adsorbate-free Ir(111), surface Ir atom (bonded to 9 Ir, and to C of the adsorbate; 0.1 Å above the adsorbate-free surface's top heavy atom; one of 3 alike) beside intact adsorbed Ir(acac)3, surface coverage 0.63 nm⁻² by r²SCAN+rVV10 => smallest bonded Ir–Ir distance 2.67 Å, longest Ir–Ir bond length 2.79 Å, substrate–adsorbate bond distance d(Ir–C) 2.17 Å